[DFT (PBE)] AgS [F-43m, No. 216]: formation enthalpy = 0.15 eV per atom